Calculated properties

Crystal & System & Method & Pd kinetic energy perpendicular to the surface at 17.2 fs [eV] & Pd kinetic energy perpendicular to the surface at 36.91 fs [eV] & Pd kinetic energy perpendicular to the surface at 59.46 fs [eV] & Pd kinetic energy perpendicular to the surface at 81.36 fs [eV] & Pd kinetic energy perpendicular to the surface at 113 fs [eV] & Pd kinetic energy perpendicular to the surface at 148.98 fs [eV] \\
\hline
pristine Pd(110) & recoil ejection of Pd from the surface, 5.061 eV of kinetic energy imparted along the outward normal to the outermost Pd, bound to the surface by 7 Pd–Pd bonds, 0.86 nm² supercell at 0 K, one MD run & r2SCAN molecular dynamics & 4.54 & 3.58 & 2.63 & 1.92 & 1.25 & 0.81 \\